| formula | space group | system | method | result |
|---|---|---|---|---|
| Mo3ReS8 | Pmm2 | Cl_S (site 1 of 4), 12.5% Cl | PBE | DOS within ~0.4 eV of E_F 0.436 states/eV per atom |
| Li2AuAgCd4 | R3m | - | PBE | lattice constant a 4.741 Å; cell length c 23.32 Å |
| Ti2GaAl(1 1 0) slab | Pmmm | 9.3 Å film | PET-MAD-S 1.6 (machine-learned potential) | surface energy 1.8 J m⁻² |
| Al5InP2As3Sb | Cm | - | PET-MAD-S 1.6 (machine-learned potential) | V/N 24 Å³ per atom |
| Ga3Al3PSb5 | P3m1 | neutral Vac_Sb (site 1 of 5), 36-atom cell, from the pure elements | PET-OMat-S (machine-learned potential) | defect formation energy 2.7 eV |
| GeS | - | I_S in a sheet, 1 in 16 | LDA | work function Φ 3.9 eV |
| Sn4Ge2HfSiO16 | Fmmm | neutral Vac_Sn (site 2 of 2), 24-atom cell | PBEsol | net spin magnetisation per cell 3.994 μB; maximum site-projected spin moment 0.475 μB |
| SrCu2Sb2 | P4/nmm | - | PBE | DOS within ~0.4 eV of E_F 0.303 states/eV per atom |